Task: estimate the DFT-PBEsol result for NbMoAlC (P63mc).
Answer: near-Fermi-level density of states (DOS, window half-width ≈ 0.4 eV) 0.454 states/eV per atom